Computed values

orthorhombic TaNbW₆ [Imm2], (010) face, film thickness 4.5 Å by HSE06 hybrid DFT → theoretical energy gap 0.00 eV